Computed values

Compound & Case & Method & Remark & Result \\
\hline
4H-SiC & Co_Si, 4H, Si(h) site, charge state -2, 3 unpaired electrons, free-carrier scattering neglected, directionally averaged & HSE06 (partly with r²SCAN force constants) + T-matrix and Boltzmann transport & the same calculation in r2SCAN missed its lab check on dopants that give free carriers; the defect's scattering is probably a little low; leaves out scattering by the defect's spin or reorientation; from a small supercell, whose images affect the defect strongly & kL (300 K, defect conc. 1e17 cm⁻³) 470 W/(m·K); κL at 300 K with 1 × 10¹⁸ defects/cm³ 456 W/(m·K); κL at 300 K with 1 × 10¹⁹ defects/cm³ 380 W/(m·K); kph (300 K, defect conc. 1e20 cm⁻³) 224 W/(m·K); κL at 300 K with 1 × 10²¹ defects/cm³ 102 W/(m·K) \\
AlN & Cᵢ, charge state -2, free-carrier scattering neglected, defect concentration 1 × 10²⁰ cm⁻³, directionally averaged & HSE06 (partly with r²SCAN force constants) + T-matrix and Boltzmann transport & the same calculation in r2SCAN missed its lab check on dopants that give free carriers; the defect's scattering is probably a little low; from a small supercell, whose images affect the defect strongly & lattice thermal conductivity κL at 300 K with the defect modeled as a massless force-constant perturbation 145 W/(m·K) \\